Calculated properties

formula & space group & case & theory & remark & result \\
\hline
Cl_O in a-In$_{2}$O$_{3}$ & - & at an O site originally bonded to In at 2.05 Å, In at 2.11 Å, In at 2.20 Å, In at 2.23 Å, Fermi level at the conduction band minimum, against ½Cl2 and ½O2 & HSE06 (relaxed in HSE06) & a learned potential made the glass; not checked against measurements; one site in one model; the ion has left its site, so it's more like an interstitial near a neutral vacancy & defect formation energy, q = -1 3.94 eV \\
N on O's site in amorphous In-Ga-Zn oxide (In:Ga:Zn = 5:1:6) & - & mean over sites, Fermi level at the conduction band minimum, against ½N2 and ½O2 & r²SCAN & a learned potential made the glass; not checked against measurements, and a related check on crystals missed & defect formation energy, q = +1 5.02 eV; defect formation energy, q = -1 4.39 eV \\
MoO(OH)Br$_{2}$ adsorbate on the mixed molybdenum/nitrogen termination of beta-Mo$_{2}$N(001) & - & - & RPBE//rev-vdW-DF2 & the same calculation in rev-vdW-DF2 missed its lab check & formation energy (reference phases: Mo(s), HBr(g), H$_{2}$O(g), H$_{2}$(g)) -4.03 eV \\
CHNH adsorbed on the Si-terminated TiSi(210) surface (b < c < a) & - & - & optB88-vdW//rev-vdW-DF2 & the same calculation in rev-vdW-DF2 missed its lab check & ΔE$_{f}$ (vs. CH$_{4}$(g), NH$_{3}$(g), H$_{2}$(g)) 1.06 eV \\
molecular N$_{2}$ at an interstitial site in a-InGaZnO$_{4}$ with a reduced density of 5.24 g/cm³ & - & at a site beside a void where it rests at charge 0 as an N2 molecule, with N bonded to no metal, and N bonded to no metal, Fermi level at the conduction band minimum, against N2 gas & DD-PBE0 & a learned potential made the glass; not checked against measurements; without dispersion; one site in one model & defect formation energy, q = 0 -0.01 eV \\
CH$_{3}$CH$_{2}$CH$_{2}$ on Rh(111) & - & - & rev-vdW-DF2 & this method missed its lab check & formation energy (reference species: CH$_{4}$(g), H$_{2}$(g)) 1.50 eV \\
N$_{2}$ molecule at an interstitial site in amorphous InGaZnO with an In:Ga:Zn ratio of 2:1:2 & - & at a site beside a void where it rests at charge 0 as an N2 molecule, with N bonded to In at 2.48 Å, and N bonded to Zn at 2.38 Å, Fermi level at the conduction band minimum, against N2 gas & r²SCAN & a learned potential made the glass; not checked against measurements; without dispersion; one site in one model; includes a lasting rearrangement of the glass & defect formation energy, q = 0 1.18 eV \\
AlClF* on Al-terminated Al$_{3}$Ti(110) & - & - & optB88-vdW//rev-vdW-DF2 & the same calculation in rev-vdW-DF2 missed its lab check & formation energy (reference phases: Al(s), HCl(g), HF(g), H$_{2}$(g)) -3.89 eV \\
Ru(dmbd) adsorbed on Ru/Si-terminated CsCl-type RuSi(110) & - & dmbd: 2,3-dimethylbutadiene & optB88-vdW//rev-vdW-DF2 & the same calculation in rev-vdW-DF2 missed its lab check & formation energy relative to Ru(s), CH$_{4}$(g) and H$_{2}$(g) 4.92 eV \\
atomic H adsorbed on Ru(0001) precovered with 2.0 tmm per nm² & - & 1.02 nm² cell, tmm: trimethylenemethane & RPBE//rev-vdW-DF2 & the same calculation in rev-vdW-DF2 missed its lab check on clean surfaces & energy of formation from H$_{2}$(g) -0.46 eV; adsorption energy difference from the bare surface (positive if weaker) 0.01 eV \\
CH$_{3}$NC(CH$_{2}$)N* on Si-terminated NiSi$_{2}$(111) & - & - & rev-vdW-DF2 & this method missed its lab check & ΔE$_{f}$ (vs. CH$_{4}$(g), NH$_{3}$(g), H$_{2}$(g)) 3.21 eV \\
CCOH on Cu(111) & - & - & optB88-vdW//rev-vdW-DF2 & the same calculation in rev-vdW-DF2 missed its lab check & ΔE$_{f}$ (vs. CH$_{4}$(g), H$_{2}$O(g), H$_{2}$(g)) 4.57 eV \\
Cl on O's site in amorphous In-Ga-Zn oxide (In:Ga:Zn = 4:2:3) & - & at an O site originally bonded to In at 2.10 Å, In at 2.11 Å, In at 2.18 Å, Fermi level at the conduction band minimum, against ½Cl2 and ½O2 & HISS & a learned potential made the glass; not checked against measurements; one site in one model; may include the glass's own relaxation; includes a lasting rearrangement of the glass & defect formation energy, q = -1 3.29 eV \\
hexagonal NbN (niobium(III) nitride) & P$\bar{6}$m2 & neutral missing Nb atom ($\mathrm{v_{Nb}}$) & optB86b-vdW on r2SCAN geometries & not checked against measurements & formation energy referenced to bulk Nb 3.71 eV \\
self-trapped holes (a peroxide at charge +2) in amorphous In-Zn oxide (In:Zn = 1:5) & - & on atoms within a few Å of an O site at the top of the valence band, originally bonded to Zn at 1.90 Å, Zn at 1.98 Å, Zn at 1.98 Å, Zn at 2.18 Å, Zn at 2.29 Å, Fermi level at the conduction band minimum, against the perfect film & r²SCAN & a learned potential made the glass; not checked against measurements, and a related check on crystals missed; one site in one model; the holes would rather be in the valence band & defect formation energy, q = +2 2.31 eV \\
CHCHCHCCH adsorbed on Si-terminated NbSi2(10-12) & - & - & RPBE//rev-vdW-DF2 & the same calculation in rev-vdW-DF2 missed its lab check & formation energy (reference species: CH$_{4}$(g), H$_{2}$(g)) 6.54 eV \\
AlH2(N(CH3)3) adsorbed on Al-terminated θ-CuAl2(001) & - & - & r2SCAN+rVV10//rev-vdW-DF2 & the same calculation in rev-vdW-DF2 missed its lab check & formation energy (reference phases: Al(s), CH$_{4}$(g), NH$_{3}$(g), H$_{2}$(g)) 1.43 eV \\
O_i in a-In-Ga-Zn-O (In:Ga:Zn = 1:3:6) & - & at a site where it rests at charge 0 as a peroxide ion, with O bonded to Ga at 1.92 Å, Zn at 2.13 Å, Zn at 2.19 Å, and O bonded to Zn at 2.08 Å, Ga at 2.08 Å, Fermi level at the conduction band minimum, against ½O2 & HSE06 (relaxed in HSE06) & a learned potential made the glass; not checked against measurements, and a related check on crystals missed; one site in one model; includes a lasting rearrangement of the glass & defect formation energy, q = -2 -1.66 eV \\
Cl on O's site in amorphous In-Zn oxide (In:Zn = 1:2) & - & at an O site originally bonded to Zn at 1.95 Å, Zn at 2.03 Å, In at 2.12 Å, In at 2.51 Å, Fermi level at the conduction band minimum, against ½Cl2 and ½O2 & HSE06 (relaxed in HSE06) & a learned potential made the glass; not checked against measurements; one site in one model & defect formation energy, q = +1 0.75 eV \\
cyclo[C(CH$_{3}$)(O)CHCHCHCHCH](ads) on Mo(110) & - & - & optB88-vdW//rev-vdW-DF2 & the same calculation in rev-vdW-DF2 missed its lab check & ΔE$_{f}$ (vs. CH$_{4}$(g), H$_{2}$O(g), H$_{2}$(g)) 4.31 eV \\
atomic nitrogen adsorbed on NiAl(110) exposing both Al and Ni atoms & - & - & r2SCAN+rVV10//rev-vdW-DF2 & the same calculation in rev-vdW-DF2 missed its lab check & formation energy (reference species: NH$_{3}$(g), H$_{2}$(g)) 0.43 eV \\
substitutional N on the O site in amorphous In-Ga-O (In:Ga = 1:1) & - & at an O site originally bonded to Ga at 1.84 Å, Ga at 1.84 Å, In at 2.18 Å, Fermi level at the conduction band minimum, against ½N2 and ½O2 & r²SCAN & a learned potential made the glass; not checked against measurements, and a related check on crystals missed; a single hole may be bound too weakly; one site in one model & defect formation energy, q = 0 4.46 eV \\
CH adsorbed on the Ir(111) surface precovered with 9.7 × 10^14 F atoms/cm² & - & 1.03 nm² cell & RPBE//rev-vdW-DF2 & the same calculation in rev-vdW-DF2 missed its lab check on clean surfaces & formation energy (reference species: CH$_{4}$(g), H$_{2}$(g)) 1.03 eV; adsorption energy difference from the bare surface (positive if weaker) 0.20 eV \\
an N vacancy near the interface of Si3N4 on the polar faces of Al0.25Ga0.75N & - & 4.0 Å into the amorphous Si3N4 from interface 2, the N face, (000-1), of Al0.25Ga0.75N against Si3N4, at a site bonded to 3 Si, Fermi level at the VBM of Al0.25Ga0.75N, against N2 molecules & HISS & one site in one model; the defect moves or rebonds away from this site; not checked against measurements & formation energy (q = -1) 6.44 eV \\
F_i in a-In-Ga-Zn-O (In:Ga:Zn = 3:1:2) & - & at a site where it rests at charge -1 as a fluoride ion, with F bonded to Ga at 1.83 Å, In at 2.24 Å, Fermi level at the conduction band minimum, against ½F2 & HISS & a learned potential made the glass; not checked against measurements; one site in one model & defect formation energy, q = -1 -3.47 eV \\
OH adsorbate on the Al/Co-terminated CoAl(110) facet & - & - & rev-vdW-DF2 & this method missed its lab check & formation energy (reference species: H$_{2}$O(g), H$_{2}$(g)) -0.86 eV \\
atomic nitrogen adsorbed on Al-terminated Al$_{3}$Ta(110) & - & - & RPBE//rev-vdW-DF2 & the same calculation in rev-vdW-DF2 missed its lab check & formation energy (reference species: NH$_{3}$(g), H$_{2}$(g)) 0.42 eV \\
SiBrCl2 adsorbed on Si-terminated C49-TiSi2(021) (axes a < c < b) & - & - & optB88-vdW//rev-vdW-DF2 & the same calculation in rev-vdW-DF2 missed its lab check; some starts fell apart, so it may be short-lived & formation energy referenced to gas-phase HCl, SiH$_{4}$, HBr and H$_{2}$ -3.35 eV \\
atomic hydrogen adsorbed on the Si-terminated (111) surface of CoSi$_{2}$ with 8.1 preadsorbed chlorine atoms per nm² & - & 1.12 nm² cell & RPBE//rev-vdW-DF2 & the same calculation in rev-vdW-DF2 missed its lab check on clean surfaces; the surface itself rearranges & energy of formation from H$_{2}$(g) -0.03 eV; adsorption energy difference from the bare surface (positive if weaker) 0.24 eV \\
substitutional N at the O site in a-InGaZnO with In:Ga:Zn = 3:2:1 & - & at an O site originally bonded to Zn at 2.01 Å, In at 2.04 Å, In at 2.10 Å, Fermi level at the conduction band minimum, against ½N2 and ½O2 & HSE06 (relaxed in HSE06) & a learned potential made the glass; not checked against measurements, and a related check on crystals missed; one site in one model & defect formation energy, q = +1 5.18 eV; defect formation energy, q = 0 4.56 eV; defect formation energy, q = -1 3.56 eV \\
amorphous indium zinc oxide (In:Zn = 2:1 in atomic ratio) with interstitial oxygen & - & at a site where it rests at charge 0 as a peroxide ion, with O bonded to In at 2.11 Å, In at 2.23 Å, and O bonded to Zn at 1.97 Å, In at 2.20 Å, Fermi level at the conduction band minimum, against ½O2 & DD-PBE0 & a learned potential made the glass; not checked against measurements, and a related check on crystals missed; a single hole may be bound too weakly; one site in one model & defect formation energy, q = -1 0.44 eV \\
Si(CH$_{3}$)$_{2}$(OH) on W(110) & - & - & RPBE//rev-vdW-DF2 & the same calculation in rev-vdW-DF2 missed its lab check & formation energy referenced to gas-phase CH$_{4}$, SiH$_{4}$, H$_{2}$O and H$_{2}$ -0.65 eV \\